Simulation summary

[rVV10] C14H16Cu2N8S4 [P-1, no. 2], at 0.5 GPa (remark: without LO-TO splitting): ω_max(Γ) = 3471 cm⁻¹
[r2SCAN+rVV10] Hf3SSe3Te2 [Cm], -0.75% uniaxial strain along [010]: average volume per atom = 26.8 Å^3/atom
[r2SCAN] Ti3Ni2In3 [P-62m, no. 189]: formation energy from the elements = -0.33 eV/atom
[r2SCAN+D3(BJ)] Zn3Bi2S2Cl8 [C2/m, no. 12]: computed E_gap = 3.04 eV